Simulation summary

| compound | space group | system | method | remark | result |
|---|---|---|---|---|---|
| Sc₃Si₂ | P4/mbm | As substituting for Si, sublattice concentration 1/12 | HISS | - | mean density of states in a window of roughly ±0.4 eV centred on E_F 0.523 states/eV per atom |
| CrPd₉Au₂ | P4/mmm | In substituting for Au, sublattice concentration 1/4 | HSE | not the ground state; doubtful | mean density of states in a window of roughly ±0.4 eV centred on E_F 0.616 states/eV per atom; net spin magnetisation per cell 8.98 μ_B |
| Zr₃AlN | Cmcm | - | r2SCAN+SOC | - | mean density of states in a window of roughly ±0.4 eV centred on E_F 0.548 states/eV per atom |
| ZrW₂Te₆ | P3̄1m | - | rev-vdW-DF2 | - | mean density of states in a window of roughly ±0.4 eV centred on E_F 0.564 states/eV per atom |
| TiV2Ir | F-43m | Hf substituting for V (next to 4 Ti and 4 V), 1 in 16 | r2SCAN+rVV10 | - | mean density of states in a window of roughly ±0.4 eV centred on E_F 0.832 states/eV per atom |
| Sc₃Zr₅N₈ | R3̄m | As substituting for N (next to 3 Sc and 3 Zr), sublattice concentration 1/16 | GGA-PBEsol | - | mean density of states in a window of roughly ±0.4 eV centred on E_F 0.274 states/eV per atom |
| WPt | Amm2 | neutral Pt-on-W antisite (next to 8 Pt and 4 W), 36-atom cell | BEEF-vdW | - | mean density of states in a window of roughly ±0.4 eV centred on E_F 0.689 states/eV per atom |
| TaSi7C8 | R3m | - | BEEF-vdW | - | mean density of states in a window of roughly ±0.4 eV centred on E_F 0.133 states/eV per atom |
| Hf₄GaC₃ | P6₃/mmc | Si substituting for C (site 2 of 2), sublattice concentration 1/18 | SOGGA | - | mean density of states in a window of roughly ±0.4 eV centred on E_F 0.221 states/eV per atom |
| NiAl₂O₄ | Fd3̄m | Ge substituting for Al, sublattice concentration 1/16 | optB88-vdW | doubtful: the run may have ended in a false, metastable or unconverged electronic or spin state | mean density of states in a window of roughly ±0.4 eV centred on E_F 0.410 states/eV per atom; degree of spin polarisation around E_F -49.75 %; net spin magnetisation per cell 11.55 μ_B; largest local magnetic moment (spin contribution) 1.536 μ_B |
| Pt₅Se₆Te₄ | P3̄m1 | As substituting for Te (site 2 of 2), sublattice concentration 1/12 | r2SCAN+rVV10 | - | mean density of states in a window of roughly ±0.4 eV centred on E_F 0.314 states/eV per atom |
| MgLa2Ir3Ge4 | C222 | - | GGA-PBEsol | - | mean density of states in a window of roughly ±0.4 eV centred on E_F 0.581 states/eV per atom |
| CaPt₄Si₂ | P4₂/mnm | neutral native Si interstitial, 28-atom host supercell | AM05 | - | mean density of states in a window of roughly ±0.4 eV centred on E_F 0.355 states/eV per atom |
| Mg₃Ag₂Ga₉ | C2/m | - | r²SCAN | doubtful | mean density of states in a window of roughly ±0.4 eV centred on E_F 0.251 states/eV per atom |
| Mg₄Ag₃ | R3̄ | neutral Mg vacancy (next to 6 Ag and 8 Mg), 28-atom host supercell | vdW-DF-cx | - | mean density of states in a window of roughly ±0.4 eV centred on E_F 0.317 states/eV per atom |
| W₂Rh₃Zn | P4/mmm | neutral Zn vacancy, 24-atom host supercell | HSE | - | mean density of states in a window of roughly ±0.4 eV centred on E_F 0.541 states/eV per atom |